SevenNet-0 (machine-learned potential) predicts that TlSiO3 (P-31m) has a minimum optical phonon frequency ω_min at the Γ point (imaginary modes negative) of 30.59 cm-1. DFT-r2SCAN gives CdAlSbSe (R3m) (-3% biaxial strain in the (0001) plane) a minimum optical phonon frequency ω_min at the Γ point (imaginary modes negative) of 42.79 cm-1. DFT-r2SCAN predicts that Mg3N2 (R-3c) (at 8 GPa) has a minimum optical phonon frequency ω_min at the Γ point (imaginary modes negative) of 239.9 cm-1, a κ_l,avg (300 K) of 21.96 W/(m·K), a phonon thermal conductivity perpendicular to the c-axis at 300 K of 21.39 W/(m·K), a lattice thermal conductivity κ_L along c at 300 K of 23.10 W/(m·K) and an orientation-averaged phonon thermal conductivity at 300 K for isotopically pure material of 23.06 W/(m·K). MACE-MPA-0 (machine-learned potential) predicts that ZrIrCoAl (F-43m) (+1.2% biaxial strain in the (001) plane) has a minimum optical phonon frequency ω_min at the Γ point (imaginary modes negative) of 150.5 cm-1. DFT-HSE06 predicts that A15 V3Ir (Pm-3n) (+2.25% shear strain between [001] and [110]) has a minimum optical phonon frequency ω_min at the Γ point (imaginary modes negative) of 147.1 cm-1. PET-MAD-S 1.6 (machine-learned potential) predicts that Co2SbAsS2 (P2_1) has a minimum optical phonon frequency ω_min at the Γ point (imaginary modes negative) of 122.6 cm-1. DFT-HSE06 predicts that ScZrRhCu (F-43m) (at 3 GPa) has a minimum optical phonon frequency ω_min at the Γ point (imaginary modes negative) of 83.21 cm-1. HISS predicts that KSbS2 (P-3m1) has a minimum optical phonon frequency ω_min at the Γ point (imaginary modes negative) of -85.25 cm-1. DFT-r2SCAN predicts that TaZrMo4 (F-43m) has a minimum optical phonon frequency ω_min at the Γ point (imaginary modes negative) of 130.0 cm-1. DFT-r2SCAN gives TeSe3O (P1) (+2% biaxial strain in the (010) plane) a minimum optical phonon frequency ω_min at the Γ point (imaginary modes negative) of 35.06 cm-1. AM05 gives BaSrSi (F-43m) a minimum optical phonon frequency ω_min at the Γ point (imaginary modes negative) of 101.8 cm-1. DFT-PBEsol predicts that YSn (Cmcm) has a minimum optical phonon frequency ω_min at the Γ point (imaginary modes negative) of 71.56 cm-1. DFT-HSE06 gives V2MoCu (P4/mmm) a minimum optical phonon frequency ω_min at the Γ point (imaginary modes negative) of 155.5 cm-1. HSE06+D3(BJ) predicts that Sr3Bi2O4Te2 (R-3m) has a minimum optical phonon frequency ω_min at the Γ point (imaginary modes negative) of 20.29 cm-1. DFT-PBEsol predicts that Ca2RhPt3 (R-3m) (+2.25% shear strain between [1-100] and [0001]) has a minimum optical phonon frequency ω_min at the Γ point (imaginary modes negative) of 78.66 cm-1. r²SCAN+rVV10 predicts that Pb4SSeTe2 (Pm) has a minimum optical phonon frequency ω_min at the Γ point (imaginary modes negative) of 20.93 cm-1.